| compound | symmetry | theory | remark | enthalpy of formation [eV atom⁻¹] |
|---|---|---|---|---|
| intermetallic Ni$_2$Cu$_4$Al | No. 12 | DFT-r2SCAN | doubtful: it includes the strain energy of another functional's geometry | -0.13 |
| CaHfPb2O6 | F-43m | DFT-HSE06 | - | -2.08 |
| intermetallic Pd$_3$Cu$_3$Sn$_2$ | No. 47 | TM | doubtful: it includes the strain energy of another functional's geometry | -0.35 |
| MgCd3Se4 | P21/m | MACE-MPA-0 (machine-learned potential) | - | -0.66 |
| TiPdTe$_4$ (titanium palladium telluride) | No. 8 | DFT-HSE06 | doubtful: it includes the strain energy of another functional's geometry | -0.58 |
| Pb$_3$Hg$_2$Se$_2$Te$_3$ | No. 160 | PET-OMat-S (machine-learned potential) | - | -0.27 |
| intermetallic RuCo$_2$Ni$_2$ | No. 12 | DFT-PBEsol | - | 0.10 |
| intermetallic Y$_4$PdGa$_3$ | No. 44 | DFT (LDA) | doubtful: it includes the strain energy of another functional's geometry | -0.72 |
| MgCdHg$_4$Se$_2$Te$_4$ | No. 5 | DFT-PBEsol | doubtful: it relaxed to a cell whose proportions differ from the given one's by over 8% | -0.27 |
| ordered Hf$_{0.5}$Ti$_{0.5}$SeTe | No. 12 | r2SCAN+rVV10 | doubtful: it includes the strain energy of another functional's geometry | -1.16 |
| HfNi$_4$Zn$_2$Ge (hafnium nickel zinc germanide) | No. 123 | DFT-r2SCAN | - | -0.29 |
| PtAuS2 | P2/m | DFT (LDA) | - | -0.26 |
| MnPtGe (manganese platinum germanide) | No. 194 | DFT-PBEsol | - | -0.28 |
| BaTa$_3$O$_8$ (barium tantalum oxide) | No. 11 | BEEF-vdW | doubtful: it includes the strain energy of another functional's geometry | -2.80 |
| Ag2HgSiS3Se | Cm | DFT-r2SCAN | - | -0.39 |
| Cu2InBi | Pmm2 | PET-OMat-S (machine-learned potential) | - | 0.24 |
| ordered Sc$_{0.8}$Ga$_{0.2}$N | No. 87 | LAK | doubtful: it includes the strain energy of another functional's geometry | -1.67 |
| MnAl$_2$PbO$_6$ (manganese aluminum lead oxide) | No. 146 | DFT-HSE06 | not the ground state | -2.09 |
| LiCoSi2O6 | R3 | RPA@r2SCAN | - | -2.34 |
| intermetallic RhNiAgIr$_3$ | No. 38 | MACE-MPA-0 (machine-learned potential) | - | 0.37 |
| BAl$_4$PSb$_4$ | No. 160 | DFT-PBEsol | - | 0.03 |
| Tl$_2$AuI$_3$Br$_2$ | No. 2 | BEEF-vdW | doubtful: it includes the strain energy of another functional's geometry | -0.62 |
| intermetallic TiTaFeRh | No. 216 | DFT-PBEsol | - | -0.37 |
| AgTlRuF$_6$ (silver thallium ruthenium fluoride) | No. 216 | SOGGA11 | doubtful: it includes the strain energy of another functional's geometry | -1.38 |
| Cs$_2$YbBrCl$_3$ | No. 67 | DFT-r2SCAN | - | -2.51 |
| IrB$_2$ (iridium boride) | No. 59 | DFT-HSE06 | doubtful: it includes the strain energy of another functional's geometry | -0.15 |
| PtAu4 | Immm | DFT-HSE06 | doubtful: it includes the strain energy of another functional's geometry | 0.01 |
| YSc$_2$InAs (yttrium scandium indium arsenide) | No. 123 | mBEEF | - | -0.67 |
| intermetallic MoFeGa | No. 107 | DFT (LDA) | doubtful: it includes the strain energy of another functional's geometry | -0.15 |
| InSc$_2$CSn | No. 123 | vdW-DF | doubtful: it includes the strain energy of another functional's geometry | -0.29 |
| B4P3Bi | Amm2 | SevenNet-l3i5 (machine-learned potential) | - | 0.01 |
| Sr$_2$NCl | No. 227 | DFT-r2SCAN | - | -1.66 |